Crystal; Symmetry; Case; Functional; Remark; Substitution energy E_sub [eV]
TeSe2; -; S substituting for Se in a sheet, 1 in 24; r²SCAN; doubtful: it includes the strain energy of another functional's geometry; 0.1
CaGe₃Rh₆Sb; P6̄m2, hexagonal; substitutional In on the Ge site, 1 of 9 replaced; BEEF-vdW; doubtful: it includes the strain energy of another functional's geometry; 1.0
As₃BiS₆; P2₁/m, monoclinic; substitutional Te on the S site (site 1 of 6), 1 of 24 replaced; HSE06+D3(BJ); doubtful: it includes the strain energy of another functional's geometry; 0.3
AgGaHg₂Te₄; I4̄2m, tetragonal; substitutional P on the Te site, 1 of 16 replaced; r2SCAN+SOC; doubtful: it includes the strain energy of another functional's geometry; 0.8
Al8P2As3Sb3; Cm; Se substituting for Sb (site 1 of 3), 1 in 12; r2SCAN+D3(BJ)+SOC; doubtful: it includes the strain energy of another functional's geometry; -0.5
Cd₆S₄Se₃Zn; R3m, rhombohedral; substitutional As on the S site (site 3 of 4), 1 of 12 replaced; AM05; doubtful: it includes the strain energy of another functional's geometry; 2.5
S₂Sb₂Se; C2/m, monoclinic; substitutional As on the S site (3-fold site), 1 of 12 replaced; MS1; doubtful: it includes the strain energy of another functional's geometry; 1.3
Cu₂S₄Tl₂Zr; P1̄, triclinic; substitutional Sb on the S site (3-fold site), 1 of 12 replaced; BEEF-vdW; -; 2.5
ScAg2GaS4; I-4; Hg substituting for Ga, 1 in 5; r²SCAN; -; 2.8
OTi; P6̄2m, hexagonal; substitutional Rh on the Ti site (3-fold site), 1 of 18 replaced; HSE; -; 4.0
HfTeSe4; -; Br substituting for Se (next to 2 Hf and 1 Te) in a sheet, 1 in 24; r²SCAN; doubtful; 0.1
Ta3Mo4Cr; P4/mmm; Fe substituting for Cr, 1 in 4; SevenNet-l3i5 (machine-learned potential); -; 0.0
Sr3AsSb; Pmmn; Te substituting for As, 1 in 6; GGA-PBEsol; -; -0.3
hexagonal La2O3; P-3m1; Cd substituting for La, 1 in 18; HSE; -; 8.7
AgAl₅; P3m1, trigonal; substitutional Ge on the Al site (site 6 of 10), 1 of 40 replaced; SCAN+rVV10; doubtful: it includes the strain energy of another functional's geometry; 0.3
CoCuNiSi; F4̄3m, cubic; substitutional Au on the Co site, 1 of 8 replaced; PET-OMat-S (machine-learned potential); -; 1.3
Ta₃W₂; I4/mmm, tetragonal; substitutional Mo on the W site, 1 of 10 replaced; HSE; -; -0.3
Ga4Al3Sb7; R3; Ge substituting for Ga (site 2 of 2), 1 in 8; rev-vdW-DF2; doubtful: it includes the strain energy of another functional's geometry; 1.0
X2 phase O₅SiY₂; -; substitutional Pb on the Y site (6-fold site), 1 of 8 replaced; GGA-PBEsol; -; 7.6
S₇Y₅; C2/m, monoclinic; substitutional Se on the S site (site 2 of 4), 1 of 21 replaced; r2SCAN+rVV10; -; 0.7
C₂HfSb₂Sc₃; P3m1, trigonal; substitutional Ti on the Sc site (site 2 of 3), 1 of 12 replaced; HSE; -; 0.4
BaSc2ZrO6; Pmn21; Y substituting for Ba, 1 in 4; HSE; -; 0.1
Be3Cd2Zn2Se7; Cm; As substituting for Se (site 2 of 7), 1 in 21; r²SCAN; -; 2.4
Al₇Ti; C2/m, monoclinic; substitutional Nb on the Ti site, 1 of 9 replaced; HSE; doubtful: it includes the strain energy of another functional's geometry; 0.0
V3S4; P63/m; C substituting for S (4-fold site), 1 in 16; SevenNet-l3i5 (machine-learned potential); -; 2.9
Hf₂S₈TaZr; Cm, monoclinic; substitutional N on the S site (site 6 of 8), 1 of 16 replaced; r2SCAN+rVV10; -; 0.4
CoLa₆Zn₂; P6̄2m, hexagonal; substitutional Cu on the Zn site, 1 of 6 replaced; PET-MAD-S 1.6 (machine-learned potential); -; 0.5
VMoSb4; Cm; Nb substituting for Mo, 1 in 6; r2SCAN+SOC; doubtful: it includes the strain energy of another functional's geometry; -1.0
HfGa7; Fm-3m; Pb substituting for Ga (next to 12 Ga), 1 in 28; LDA; doubtful: it includes the strain energy of another functional's geometry; 0.8
Ba3Ga2Si4; C2/m; Cu substituting for Ga, 1 in 6; HSE; doubtful: it includes the strain energy of another functional's geometry; -0.2
Pt5NiAs; Pmmm; Si substituting for As, 1 in 4; PET-OMat-S (machine-learned potential); -; -1.3
V3Ni; Pm-3n; Ti substituting for Ni, 1 in 8; vdW-DF-cx; doubtful: it includes the strain energy of another functional's geometry; 1.0